Calculated properties

According to r²SCAN+rVV10, LiNbO3(11-20) covered by hexagonal NbN(10-10) (remark: this method failed a lab check: work of separation) has a work of separation of 1.72 J/m^2.
At the r²SCAN+rVV10 level, Cu3VSe4(110) covered by Na2O(110) shows a work of separation of 1.13 J/m^2, a minimum distance across the interface d_min of 1.82 Å and an interface dipole potential of -1.07 eV.
According to r²SCAN+rVV10, Ag(100) covered by Au(100), lattice match 3 has a work of separation of 2.81 J/m^2, a minimum distance across the interface d_min of 2.89 Å and a Φ(Au) − Φ(Ag) of 0.822 eV.
At the r²SCAN+rVV10 level, GaAs(110) covered by CuScO2(11-22), lattice match 2 shows a work of separation of 1.04 J/m^2, a minimum distance across the interface d_min of 1.87 Å and an interface dipole potential of -0.319 eV.
At the r²SCAN+rVV10 level, RuAl2(111) covered by FeSe2(010) shows a work of separation of 1.98 J/m^2, a minimum distance across the interface d_min of 2.37 Å and an interface dipole potential of 0.731 eV.
At the r²SCAN+rVV10 level, TiC(100) covered by Tl(0001) shows a work of separation of 1.21 J/m^2, a minimum distance across the interface d_min of 2.53 Å and a Φ(Tl) − Φ(TiC) of -0.989 eV.
According to r²SCAN+rVV10, FeP2(101) covered by TiO2(112) (I4_1/amd) has a work of separation of 1.17 J/m^2, a minimum distance across the interface d_min of 1.95 Å and an interface dipole potential of 0.807 eV.
According to r²SCAN+rVV10, BaMoO3(100) covered by TmMg(100) has a work of separation of 3.37 J/m^2, a minimum distance across the interface d_min of 2.18 Å and a Φ(TmMg) − Φ(BaMoO3) of -0.114 eV.
At the r²SCAN+rVV10 level, SrO(100) covered by SrSb2O6(10-12) shows a work of separation of 1.02 J/m^2, a minimum distance across the interface d_min of 2.01 Å and an interface dipole potential of 2.33 eV.
According to r²SCAN+rVV10, Pnma SrZnO2(001) on R-3 CaSnO3(0001) has a work of separation of 0.879 J/m^2, a minimum distance across the interface d_min of 2.26 Å and an interface dipole potential of 2.30 eV.
At the r²SCAN+rVV10 level, Pm-3m LuPd(111) on Fm-3m Co(111) shows a work of separation of 3.16 J/m^2, a minimum distance across the interface d_min of 2.54 Å and a Φ(LuPd) − Φ(Co) of -1.26 eV.
At the r²SCAN+rVV10 level, V(110) on Sn-ended Ti2SnC(0001) (211 MAX structure) shows a work of separation of 3.38 J/m^2, an adhesion energy W_ad (capped at twice the metal's surface energy) of 3.38 J/m^2, a contact angle (CA) of 81.0 deg and a film–substrate separation of 2.37 Å.
At the r²SCAN+rVV10 level, P63mc PbI2(0001) [4H polytype] on P63/mmc GaS(0001) shows a work of separation of 0.168 J/m^2, a minimum distance across the interface d_min of 3.75 Å and an interface dipole potential of -0.00831 eV.
At the r²SCAN+rVV10 level, TlF(100) covered by Ca3BiN(110) shows a work of separation of 0.433 J/m^2, a minimum distance across the interface d_min of 2.21 Å and an interface dipole potential of -0.247 eV.
At the r²SCAN+rVV10 level, P-6m2 WC(10-10) on I4/mmm Ba3In2O6(001) (remark: this method failed a lab check: work of separation) shows a work of separation of 0.713 J/m^2.
At the r²SCAN+rVV10 level, InP(100) covered by Cu2CdGeSe4(001) shows a work of separation of 1.33 J/m^2, a minimum distance across the interface d_min of 2.24 Å and an interface dipole potential of -0.305 eV.